monoclinic HfO2 [P21/c], Sn on Hf's site next to interstitial H, net spin 0 μB at charge +1 and 1 μB at charge 0 / HISS (remark: one charge is never the lowest (negative U); such barriers missed their lab check, and real ones can be far lower) / ΔEb for e⁻ capture (Marcus), initial charge state +1 0.00 eV